crystal	space group	system	method	remark	ordinary weak-field Hall coefficient at 295 K (negative if electron-like) (field along a) [×10⁻¹⁰ m³/C]	ordinary weak-field Hall coefficient at 295 K (negative if electron-like) (field along b) [×10⁻¹⁰ m³/C]	ordinary weak-field Hall coefficient at 295 K (negative if electron-like) (field along c) [×10⁻¹⁰ m³/C]	ordinary weak-field Hall coefficient at 295 K (negative if electron-like) (averaged over directions) [×10⁻¹⁰ m³/C]
CaCuSn	No. 44	r2SCAN-optimized geometry with lattice parameters a < c < b	PBEsol + Boltzmann transport with a constant relaxation time	the same calculation in r2SCAN missed its lab check on Hall coefficients for a constant mean free path; so anisotropic that a polycrystal's value can lie far from the mean	3.67	13.4	5.92	7.67